Relaxed structures from a DFT study of the gas-phase ligand exchange Rh(hfac)(CO)2 + SiH2Cl2 → RhCl(CO)2 + SiH2ClOC(CF3)(CHC(CF3)(O)); hfac: hexafluoroacetylacetonate

They can include metastable forms and fragments. Learned potentials proposed many of the starting structures.

The products' complex (7 C, 2 Cl, 6 F, 3 H, 4 O, 1 Rh and 1 Si atoms, singlet), relaxed in ωB97X-D3(BJ):
24
pbc="F F F"
Rh 0.006 2.182 -2.374
C -0.612 3.82 -3.007
O -1.005 4.819 -3.387
C 1.683 2.467 -3.117
O 2.72 2.615 -3.56
O -1.017 -1.959 0.028
C -0.036 -2.151 0.798
C 0.597 -1.167 1.562
H 1.449 -1.4 2.195
C 0.05 0.107 1.524
O -0.941 0.473 0.817
C 0.609 1.238 2.408
F 0.989 2.266 1.644
F -0.336 1.66 3.257
F 1.665 0.824 3.122
C 0.426 -3.622 0.864
F 1.43 -3.78 1.737
F 0.845 -4.019 -0.341
F -0.593 -4.401 1.244
Cl 0.724 0.099 -1.55
Si -1.716 -0.363 -0.59
H -1.785 -0.927 -1.943
H -3.04 -0.497 0.047
Cl -2.112 1.719 -1.376
